DFT results

* rhombohedral ZnGePAs [R3m, no. 160], P = 2 GPa: PBE+D3 electronic DOS in a window of about ±0.2 eV centered on the Fermi energy 0.073 states/eV per atom
* trigonal lithium thioindate [P3m1, no. 156]: SCAN (remark: doubtful: it includes the strain energy of another functional's geometry) E_form -1.05 eV per atom
* tetragonal InAl₇N₈ (indium aluminum nitride) [P4/mmm, no. 123], (001) biaxial strain, ε = +2%: GGA-PBEsol lattice strain Δd/d_0 of the (001) planes -1.493 %
* Sc2GeSiO7 [Cm]: HSE calculated E_g 6.47 eV
* tetragonal Pb₅SSeTe₃ [I4mm, no. 107], uniaxial strain ∥ [001]: +0.8%: GGA-PBE mean transverse strain ε_trans -0.077 %
* trigonal TaNbSe₂Te₂ [P3m1, no. 156]: r²SCAN+D3(BJ) E_form -0.69 eV per atom
* tetragonal Pb₂Ir₂O₅ (lead iridium oxide) [P4/mmm, no. 123]: GGA-PBEsol total magnetic moment per atom 0.19 μB per atom
* trigonal Ru₃PtNi₃Ge₄ (ruthenium platinum nickel germanide) [P3m1, no. 156]: MACE-MPA-0 (machine-learned potential) (remark: without LO-TO splitting) ω_max(Γ) 272 1/cm